Simulation summary

* low-cristobalite SiO$_{2}$ (101) facet terminated by single silanols at 4.9/nm², surface O atom (bonded to H and Si, and to Al of the adsorbate; 0.1 Å below the adsorbate-free surface's top heavy atom) beside the adsorbed product of the step O-H* + AlMe2(OiPr) → O-AlMe(OiPr)* + CH4, coverage 0.61 per nm²: r2SCAN on r2SCAN+rVV10 geometries (remark: the product may have lower forms) ground-state q$_{Bader}$(O) -1.52 e, Bader charge on core-ionised O, counting the hole's positive charge -1.06 e